HSE06 ΔSCF on r2SCAN+rVV10 geometries gives a surface Hf atom (bonded to 4 F and O, and to 2 O of the adsorbate; 0.3 Å above the adsorbate-free surface's top heavy atom) beside intact adsorbed Si(OEt)4 on fluorinated (1̄11) facet of m-HfO₂ (θ_F = 18.3 nm⁻²) (surface coverage 0.76 nm⁻²) (remark: its lab check passed, but had no case like this; the surface is metastable, as it has a lower form; a bond of the surface opens; less sure for a transition metal in a compound) a Hf 4f7/2 binding energy shift relative to the substrate peak of 0.88 eV.